According to r2SCAN meta-GGA, Ni substituting for Al at the coincidence interface of RuAl(110) with Si-terminated 3C-SiC(111) (most stable site, one solute atom per 1.64 nm², matched at 13:20 surface cells, rotated by 16.1°, SiC strained by 0.8% and -1.3%) (remark: an idealized interface, with no sites tried inside the SiC) has a shortest Ni-Si distance from the solute of 2.27 Å, a shortest Ni-Ru distance from the solute of 2.48 Å, a shortest Ni-Al distance from the solute of 2.89 Å, a Bader charge of the Ni solute of -0.29 e, a Hirshfeld magnetic moment of the Ni solute of 0.01 μB and a Voronoi volume of the Ni solute of 13.1 Å³.

At the r2SCAN meta-GGA level, Ni replacing W at the (114)[1-10] STGB in C11b WSi$_{2}$ (most energetically favourable site, 1 impurity atom per 0.82 nm²) shows a shortest Ni-Si distance from the solute of 2.31 Å, a shortest Ni-W distance from the solute of 2.99 Å, a Bader charge of the Ni solute of -0.43 e and a Voronoi volume of the Ni solute of 13.1 Å³.